r²SCAN on HSE06 geometries run on beta-Si3N4, vacancy–titanium complex (Vac_N–Ti_Si), charge -2, spin 1/2, on the N site with 3 Si at a mean 1.74 Å, about Cs symmetry, nucleus: Si with 3 N at 1.78 to 1.81 Å, 2.57 Å from the atom with the most spin, mean of 2 alike finished: atomic spin population (Voronoi partitioning) = 0.032 electrons
r²SCAN ΔSCF on r²SCAN+rVV10 geometries run on bare W(110), surface W atom (bonded to 10 W, and to Si of the adsorbate; 0.1 Å above the adsorbate-free surface's top heavy atom; one of 3 alike) beside reacted Si(nPr)Cl3 (split into C3H7Si (on W) and 3 × Cl (on W)), coverage 0.88 per nm² (remark: its lab check passed, but had no case like this; other products may be lower) finished: W 4f7/2 core-level binding energy relative to EF (calibrated against one experimental peak) = 31.22 eV, W 4f7/2 chemical shift referenced to the substrate's own W 4f7/2 line = -0.17 eV, W 4f7/2 XPS shift due to initial-state effects, measured from the substrate's own peak = -0.01 eV, final-state relaxation term in BE(W 4f7/2) − BE(substrate W 4f7/2) = -0.16 eV
ωB97M-V/C-PCM//B3LYP-D4 run on H3O⁺-assisted Si–N bond scission by HF in water at a corner Si(OH)-NH unit of the silicon nitride cage cluster Si4(NH)6 with its remaining corners capped by H, 3 additional explicit water molecules, 1 M preassociated etchant, direct pathway without adduct formation (remark: this method missed its lab check) finished: ΔG of the reactant complex vs. separated reactants (25 °C) = -35.6 kJ/mol, free-energy barrier from the separated reactants for Si–F bond formation and Si–N bond cleavage at 25 °C = -21.5 kJ/mol, Gibbs free energy of the product complex relative to the separated reactants at 25 °C = -162.9 kJ/mol
LAK on r²SCAN geometries run on a-InGaZnO4 at a low density of 5.53 g/cm³, Ga atom (bonded to 4 O; 3.44 Å from the defect) at an O vacancy holding two H (charge 0; as two H on metals; the missing O was bonded to 2 In and 2 Zn; nearest metals In at 2.0 Å, Zn at 2.2 Å, In at 2.3 Å, Zn at 2.5 Å and Zn at 3.5 Å) (remark: such values missed their lab check; a learned potential made the glass; the sign means little, as η is near 1) finished: ⁷¹Ga QCC (C_Q) = 17.6 MHz
HSE06 on r²SCAN+rVV10 geometries run on tetragonal (P42/nmc) Hf0.5Zr0.5O2 with Si on 6.25% of the cation sites, clamped to the polar phase's (001) plane at -3% biaxial strain, in its own lowest orientation, one quasi-random Hf15Zr15Si2O64 cell (remark: not checked against measurements; the tetragonal cell is distorted, and is tetragonal only on average) finished: highest occupied electronic level measured from that of the polar Pca2_1 film, with energies lined up at the anions = -0.16 eV, CBO with respect to the polar Pca21 film, aligned at the anions = 0.02 eV
scalar-relativistic ωB97M-V run on Kr–Rb pair (neutral atoms, isolated), lowest-lying state found, measured from the free-atom dissociation limit (remark: not checked against measurements) finished: V(r = 2.2 Å) = 4.286 eV, V(r = 2.4 Å) = 2.232 eV, V(r = 2.6 Å) = 1.149 eV, V(r = 2.8 Å) = 0.588 eV, V(r = 3 Å) = 0.305 eV, V(r = 3.25 Å) = 0.141 eV
RPBE ΔSCF on r²SCAN+rVV10 geometries run on clean (110)-oriented NiAl surface, O atom (bonded to Mo, and to Al of the surface; one of 2 alike) of intact adsorbed MoO2Cl2, at a coverage of 1.08/nm² (remark: not checked against measurements) finished: O 1s core-electron binding energy shift (ΔCEBE) relative to O bound to Mo in an isolated MoO2Cl2 molecule once the adsorbate-free substrate's work function is added = -3.66 eV
harmonic transition-state theory on r²SCAN+rVV10//rev-vdW-DF2 run on the reaction NbCp(CO)* → Nb(Cp)* + CO* on Si-terminated NbSi2(10-12) (remark: the same calculation in rev-vdW-DF2 missed its lab check on barriers; the surface itself rearranges; no saddle, as the path falls straight to the products) finished: log10 kf(200 °C) in s⁻¹ = 10.3, log10 kf(300 °C) in s⁻¹ = 10.9, log10 kf(400 °C) in s⁻¹ = 11.3